DFT results

Bi2GaO5 (Cmc2_1), wavelength: 555, thickness: 200; DFT (r2SCAN); power reflection coefficient at 555 nm 13 %; −ε1/ε2 at 555 nm 0.00; L* 43; a* (+ red, − green) 5; b* (yellowness/blueness) -4; chroma in the L*a*b* color space 7